First-principles data

- hexagonal Ba₅Cr₃O₁₂F (space group P6₃, hexagonal): r2SCAN+U electrons per atom (filled shells, Ba 5p) 5.9, band centre from the valence band top (filled shells, Ba 5p) -12.18 eV, electrons per atom (filled shells, Cr 3d) 3.9, band centre from the valence band top (filled shells, Cr 3d) -4.95 eV, electrons per atom (filled shells, O 2p) 4.9, band centre from the valence band top (filled shells, O 2p) -3.92 eV
- Li2CuW2O8 (space group P-1): r2SCAN+U quadrupole coupling size (Cu) 93.1 MHz, highest NQR line (Cu) 47.0 MHz, field gradient Vzz (W) 27.3 ×10²¹ V/m², field gradient's asymmetry (W) 0.57
- monoclinic RbSbCl₂F₂ (space group P2/c, monoclinic): r2SCAN+rVV10 formation energy -2.14 eV/atom
- rhombohedral ordered KI₀.₅Cl₀.₅ (space group R-3m, rhombohedral): r2SCAN+rVV10 volume 36.2 Å³/atom